Simulation summary

La2PdAl6 (P-3m1), (10-10) surface, 21.0 Å film
functional: TASK
density of states within about 0.2 eV of the Fermi level: 0.490 states/eV per atom

Ni3Cu4 (C2/m)
functional: PBEsol
density of states within about 0.2 eV of the Fermi level: 0.935 states/eV per atom
spin polarisation near the Fermi level: -18.11 %
largest spin moment on one atom: 0.148 μB

Ag2CuAl (P4mm)
functional: PBEsol
density of states within about 0.2 eV of the Fermi level: 0.253 states/eV per atom
mean Fermi velocity: 10.39 10⁵ m/s
shear modulus (Hill average): 37.21 GPa
Young's modulus (Hill average): 101.5 GPa
elastic constant C11: 150.6 GPa
elastic constant C12: 110.3 GPa

La3GaO (C2/m)
functional: HSE06
density of states within about 0.2 eV of the Fermi level: 0.621 states/eV per atom

Pd4Au5(100) (I4/mmm), 12.8 Å film
functional: r2SCAN
remark: doubtful
density of states within about 0.2 eV of the Fermi level: 0.669 states/eV per atom

B1 neptunium monotelluride
functional: OFR2
density of states within about 0.2 eV of the Fermi level: 2.404 states/eV per atom
mean Fermi velocity: 1.288 10⁵ m/s
spin polarisation near the Fermi level: 78.79 %
largest spin moment on one atom: 4.068 μB

LaPtInGa2(100) (P4/nmm), 8.8 Å film
functional: optB86b-vdW
density of states within about 0.2 eV of the Fermi level: 0.628 states/eV per atom

La2Au(001) (Pnma), 9.4 Å film
functional: r2SCAN
density of states within about 0.2 eV of the Fermi level: 1.185 states/eV per atom

SrNi2Ga2, (101) thin film, about 12 Å thick (on the ordered crystal's own axes), with Si for the outermost Ga
functional: PBEsol
density of states within about 0.2 eV of the Fermi level: 0.515 states/eV per atom

NpPd3(0001) (P6_3/mmc), 21.3 Å film
functional: PBEsol
density of states within about 0.2 eV of the Fermi level: 2.259 states/eV per atom
spin polarisation near the Fermi level: 90.93 %
largest spin moment on one atom: 3.445 μB

Y2Ge5(100) (Pmmn), 9.7 Å film
functional: vdW-DF3-opt1
density of states within about 0.2 eV of the Fermi level: 0.482 states/eV per atom

La3Pt2NiZnSn2(010) (Amm2), 12.9 Å film
functional: vdW-DF2
remark: doubtful: the average over energy may be far from the value at the Fermi level itself, and can even change the other way
density of states within about 0.2 eV of the Fermi level: 0.738 states/eV per atom